Computed values

gallium(III) nitride, Mg-In pair (Mg(Ga)–In(Ga)), charge 0, spin 1/2, about C1 symmetry, nucleus: Ga with 4 N at 1.91 to 1.96 Å, 1.91 Å from the atom with the most spin, the 2nd highest in isotropic coupling's size of 3 such by PBEsol on HSE06 geometries (remark: may not be the lowest state of this charge; the cell is far too small for this state; not a gapped ground state in this method; sensitive to the k-mesh) → ⁶⁹Ga quadrupolar coupling constant C_Q -12.0 MHz, site spin magnetisation (Voronoi-cell integration) 0.000 electrons